crystal  symmetry  method  theoretical smallest direct gap [eV]  D<sub>calc</sub> [g/cm^3]  decomposition energy ΔE<sub>d</sub> (compound minus competing phases) [meV/atom]
Cu2HfSe3  C2/m  DFT-HSE06  1.55  7.05  -20